DFT results

ReO3 on 4H-SiC(0001) was studied in r2SCAN, where its interface energy equals -3.41 J/m².

Within r2SCAN, ScSi on Si(001), with segregated La is found to have an interface energy of 0.66 J/m².

Within r2SCAN, YNi on a GaAs (001) substrate is found to have an interface energy of -1.31 J/m².

Within r2SCAN, Pt on a 6H-SiC (0001) substrate is found to have an interface energy of -0.73 J/m².

Within r2SCAN, LaRu2 on InGaP2(110) is found to have an interface energy of -1.66 J/m².

Within r2SCAN, Pt2Si on a Si (110) substrate, with segregated Hf is found to have an interface energy of 0.14 J/m².

Hf on an AlSb (001) substrate was studied in r2SCAN, where its interface energy equals 0.31 J/m².

Within r2SCAN, CuGa2 on an AlGaN2 (10-10) substrate is found to have an interface energy of 1.31 J/m².

Within r2SCAN, Ag on an AlN (10-10) substrate is found to have an interface energy of 2.08 J/m².

V3Si on a 6H-SiC (000-1) substrate was studied in r2SCAN, where its interface energy equals 1.96 J/m².

Pd2B on 3C-SiC(001) was studied in r2SCAN, where its interface energy equals 1.09 J/m².

CaMg2 on a 4H-SiC (0001) substrate was studied in r2SCAN, where its interface energy equals 1.31 J/m².

HfGe2 on a β-Ga2O3 (001) substrate was studied in r2SCAN, where its interface energy equals 0.43 J/m².

VIr3 on a ZnSe (110) substrate was studied in r2SCAN, where its interface energy equals 1.62 J/m².

WC on a 3C-SiC (110) substrate was studied in r2SCAN, where its interface energy equals 3.08 J/m².

V2Ga5 on a GaN (0001) substrate was studied in r2SCAN, where its interface energy equals 1.38 J/m².